Computed values

Within transition-state theory on optB88-vdW//r2SCAN+rVV10, bis(ethylcyclopentadienyl)ruthenium adsorbed on a full inhibitor layer of 2,2,6,6-tetramethyl-3,5-heptanedione (enol) (bound by Hthd + OH* → C11H19O2* + H2O; 1.4 per nm²), less one molecule per cell, on amorphous SiO2 with 4.1 OH per nm² (1.45 nm² cell, gas at 10 Pa) (remark: not checked against measurements; one patch of a glass that a learned potential made; the slab has a lower form; with estimated vibrations) is found to have a log10 of the equilibrium site occupancy (fraction of sites) by the intact molecule at 250 °C, neglecting reactions of -2.0.

MoO2Cl2 adsorbed on a full inhibitor layer of phenol (bound by phenol → C6H5O* + H*; 1.7 per nm²) on a-Si₃N₄ with 4.3 NH₂/nm² and 4.3 NH/nm² (1.16 nm² cell, gas at 10 Pa) was studied in transition-state theory on r2SCAN+rVV10 (remark: not checked against measurements; one patch of a glass that a learned potential made; the slab has a lower form; with estimated vibrations), where its log10 of the equilibrium site occupancy (fraction of sites) by the intact molecule at 400 °C, neglecting reactions equals -3.1.

Within transition-state theory on optB88-vdW//r2SCAN+rVV10, bis(2,4-dimethylpentadienyl)ruthenium adsorbed on a full inhibitor layer of acetylacetone (enol) (bound by Hacac → C5H7O2* + ½ H2; 2.5 per nm²) on bare Ru(0001) slab (1.57 nm² cell, gas at 10 Pa) (remark: not checked against measurements; with estimated vibrations) is found to have a log10 of the equilibrium site occupancy (fraction of sites) by the intact molecule at 250 °C, neglecting reactions of -6.2.